Computed values

Bi2Te3 (bismuth telluride), atomically thin sheet, two layers, turned 180°, Te over Te by PET-OMat-S+D3(BJ) (machine-learned potential) => binding energy of the two layers 0.195 J/m²